Computed values

stannite Cu₂HgGeTe₄, temperature: 300, mass of: Hg, mass: 65.4
functional: Boltzmann equation in r2SCAN+rVV10, with Hg's mass set to 65.4
remark: without scattering by electrons
b-axis lattice thermal conductivity at room temperature (BTE, r2SCAN) with the atomic mass of one element changed: 4.79 W/m·K
κ_L along c at room temperature (r2SCAN BTE, mass of one atomic species changed): 3.64 W/m·K

Sc₂SiS (R3̄m, no. 166), temperature: 300, grain: 20, mass of: S, mass: 128.0
functional: Boltzmann equation in r2SCAN, with S's mass set to 128
remark: without scattering by electrons; metallic, and in good metals electrons carry most of the heat; the lattice part leaves out scattering by electrons, so may be too high
b-axis lattice thermal conductivity at room temperature (BTE, r2SCAN) with the atomic mass of one element changed: 8.90 W/m·K
κ_L along c at room temperature (r2SCAN BTE, mass of one atomic species changed): 9.74 W/m·K
average lattice thermal conductivity at room temperature for a grain size of 20 nm (BTE, r2SCAN, atomic mass of one element modified): 4.40 W/m·K

NaGd4S5 (Immm), temperature: 300, mass of: S, mass: 128.0
functional: Boltzmann equation in r2SCAN, with S's mass set to 128
remark: without scattering by electrons or spins; metallic, and in good metals electrons carry most of the heat; the lattice part leaves out scattering by electrons, so may be too high
b-axis lattice thermal conductivity at room temperature (BTE, r2SCAN) with the atomic mass of one element changed: 15.27 W/m·K
κ_L along c at room temperature (r2SCAN BTE, mass of one atomic species changed): 6.61 W/m·K

ordered HgGeAs₀.₅P₁.₅ (C2, no. 5), temperature: 300, mass of: Hg, mass: 112.4
functional: Boltzmann equation in r2SCAN, with Hg's mass set to 112.4
remark: without scattering by electrons
b-axis lattice thermal conductivity at room temperature (BTE, r2SCAN) with the atomic mass of one element changed: 2.90 W/m·K
κ_L along c at room temperature (r2SCAN BTE, mass of one atomic species changed): 3.16 W/m·K